Simulation summary

formula & space group & theory & computed band gap [eV] \\
\hline
MgMo2O6 & P42/mnm, tetragonal & r2SCAN & 1.38 \\